Calculated properties

Compound, Case, Theory, Remark, Result
Ca + Ni system (two neutral atoms in free space), "lowest electronic state found, head-on collision, vs. center-of-mass energy", scalar-relativistic r²SCAN, not checked against measurements, r_min at 1000 eV 0.507 Å; r_min at 3000 eV 0.3395 Å
Ru + Ba system (two neutral atoms in free space), "lowest electronic state found, head-on collision, vs. center-of-mass energy", scalar-relativistic r²SCAN, not checked against measurements, r_min at 1 eV 1.814 Å; r_min at 3 eV 1.747 Å; r_min at 10 eV 1.619 Å; r_min at 30 eV 1.440 Å; r_min at 100 eV 1.203 Å; r_min at 300 eV 0.973 Å
Ru + La system (two neutral atoms in free space), "lowest electronic state found, head-on collision, vs. center-of-mass energy", scalar-relativistic r²SCAN, not checked against measurements; r2SCAN's free La atom has a configuration that isn't the lowest in CCSD(T), r_min at 1 eV 1.673 Å; r_min at 3 eV 1.636 Å; r_min at 10 eV 1.542 Å; r_min at 30 eV 1.395 Å; r_min at 100 eV 1.181 Å
Ca + Sr system (two neutral atoms in free space), "lowest electronic state found, head-on collision, vs. center-of-mass energy", scalar-relativistic PBE0, not checked against measurements, r_min at 1000 eV 0.555 Å; r_min at 3000 eV 0.3816 Å